First-principles data

Q: What does r²SCAN+rVV10 give for the SnLi2Na4O5(301) surface [No. 107]?
A: The surface energy γ is 1.1 J/m^2.